When barium monoxide in P4/nmm is calculated with HSE06 hybrid DFT, the V/N is 21.0 Å³ per atom.